Calculated properties

Calculations on K$_{2}$CaP$_{2}$O$_{7}$ (P2$_{1}$/c, no. 14) with DFT (r2SCAN) yield a bulk modulus B of 47 GPa. With DFT (r2SCAN), we obtain for InNb$_{4}$O$_{5}$F (P4/mmm, no. 123) a bulk modulus B of 161 GPa. With DFT (r2SCAN), we obtain for the zinc phosphide Zn$_{7}$P$_{10}$ (Fdd2, no. 43) a bulk modulus B of 76 GPa. With DFT (r2SCAN), we obtain for the Y-Pd-Zn compound Y$_{3}$PdZn$_{3}$ (Imm2, no. 44) a bulk modulus B of 70 GPa. With r²SCAN+rVV10, we obtain for CaInTe2 (P4/mmm) a bulk modulus B of 44 GPa. Calculations on the Sc-Rh-Au-Zn compound Sc$_{4}$RhAu$_{2}$Zn (R$\bar{3}$m, no. 166) with DFT (r2SCAN) yield a bulk modulus B of 112 GPa. With DFT (r2SCAN), we obtain for MnNi5Al4 (P4/mmm) a bulk modulus B of 171 GPa. Calculations on the europium gold arsenide EuAuAs (P6$_{3}$/mmc, no. 194) with DFT (r2SCAN) yield a bulk modulus B of 67 GPa. With DFT (r2SCAN), we obtain for the Lu-Sn compound LuSn$_{2}$ (Cmcm, no. 63) a bulk modulus B of 66 GPa. Calculations on the strontium vanadium oxide SrV$_{10}$O$_{15}$ (Cmce, no. 64) with r²SCAN+U yield a bulk modulus B of 172 GPa. Calculations on the Ca-La-Ni-Cu compound CaLaNiCu (Amm2, no. 38) with DFT (r2SCAN) yield a bulk modulus B of 47 GPa. With DFT (r2SCAN), we obtain for Ca$_{3}$Ag$_{3}$SbP$_{2}$ (P$\bar{6}$2m, no. 189) a bulk modulus B of 68 GPa. With DFT (r2SCAN), we obtain for the potassium hafnium fluoride K$_{2}$HfF$_{6}$ (Fm$\bar{3}$m, no. 225) a bulk modulus B of 18 GPa. Calculations on D022 NbGa$_{3}$ with DFT (r2SCAN) yield a bulk modulus B of 137 GPa. With DFT (r2SCAN), we obtain for the calcium gallium nitride Ca$_{6}$GaN$_{5}$ (P6$_{3}$/mcm, no. 193) a bulk modulus B of 79 GPa. With DFT (r2SCAN), we obtain for La5Sn3Br (P63/mcm) a bulk modulus B of 54 GPa. Calculations on Sr2PdGa3Al4 (P-4m2) with DFT (r2SCAN) yield a bulk modulus B of 66 GPa. With DFT (r2SCAN), we obtain for the scandium zirconium nitride ScZr$_{2}$N$_{3}$ (P$\bar{3}$m1, no. 164) a bulk modulus B of 246 GPa. Calculations on the La-Rh-Pt compound La$_{2}$Rh$_{3}$Pt (R$\bar{3}$m, no. 166) with DFT (r2SCAN) yield a bulk modulus B of 149 GPa. Calculations on the strontium calcium iron oxide SrCaFeO$_{4}$ (I4mm, no. 107) with r²SCAN+U yield a bulk modulus B of 134 GPa. With DFT (r2SCAN), we obtain for the La-Cu-Au compound La$_{2}$CuAu (Pmc2$_{1}$, no. 26) a bulk modulus B of 62 GPa. Calculations on tetragonal scheelite BiVO$_{4}$ with DFT (r2SCAN) yield a bulk modulus B of 140 GPa. Measurements on BiVO4 (C2/c) find a bulk modulus of 150 GPa. With DFT (r2SCAN), we obtain for the silver palladium selenide AgPd$_{4}$Se$_{8}$ (F$\bar{4}$3m, no. 216) a bulk modulus B of 56 GPa. With DFT (r2SCAN), we obtain for the Sr-Y-Ag compound Sr$_{3}$YAg$_{4}$ (P4/mmm, no. 123) a bulk modulus B of 37 GPa.